Simulation summary

formula; system; functional; remark; binding energy Eb of the nitrogen 1s level with respect to the vacuum level of the surface without adsorbates (calibrated to one measured line) [eV]; XPS chemical shift of N 1s from the substrate component [eV]; N 1s CLS in the initial-state approximation, relative to the substrate peak [eV]; screening component of the substrate-referenced nitrogen 1s binding-energy shift [eV]
a-Si3N4 with 4.3 NH2 sites and 4.3 NH sites per nm² of surface; "surface N atom (bonded to H and Si, and to C of the adsorbate; donating an H bond to N; 0.6 Å below the adsorbate-free surface's top heavy atom) beside reacted 2,2,6,6-tetramethyl-3,5-heptanedione (enol) (inserted into a surface Si-N bond), coverage 0.43 × 10¹⁴ cm⁻²"; r2SCAN ΔSCF on r2SCAN+rVV10 geometries; "its lab check passed, but had no case like this; one small patch, and a learned potential made the glass; the surface is metastable, as it has a lower form; other products may be lower"; 401.59; 0.57; 0.27; 0.30